DFT results

[MACE-MPA-0 (machine-learned potential)] PbSn₅S₆ (C2/m, no. 12): heat of formation = -0.4 eV atom⁻¹